Calculated properties

1. 1T-palladium ditelluride: DFT (PBEsol) C13 48.35 GPa, C33 82.90 GPa, C44 32.57 GPa, Poisson's ratio from the Hill-averaged bulk and shear moduli 0.306, longitudinal acoustic velocity (polycrystalline average) 3.634 km s⁻¹, transverse acoustic velocity vT in polycrystalline form 1.920 km s⁻¹
2. In2AlN3 (space group P-3m1), +1.2% uniaxial strain along [0001]: DFT (PBEsol) C13 85.88 GPa, C33 414.8 GPa, C44 103.6 GPa, total energy per atom referenced to zero strain 1.884 meV per atom, uniaxial stress (+ tensile, − compressive) 4.588 GPa, Poisson's ratio from the Hill-averaged bulk and shear moduli 0.253
3. trigonal GaBNP (space group No. 156): DFT (PBEsol) C13 50.47 GPa, C33 440.5 GPa, C44 84.67 GPa, Poisson's ratio from the Hill-averaged bulk and shear moduli 0.212, empirically estimated Vickers hardness 18.00 GPa, longitudinal acoustic velocity (polycrystalline average) 8.561 km s⁻¹
4. trigonal BeZnS2 (space group No. 156), under uniaxial strain of -2% in the [0001] direction: DFT (PBEsol) C13 52.50 GPa, C33 199.5 GPa, C44 37.93 GPa, total energy per atom referenced to zero strain 3.797 meV per atom, uniaxial stress (+ tensile, − compressive) -3.463 GPa, Poisson's ratio from the Hill-averaged bulk and shear moduli 0.291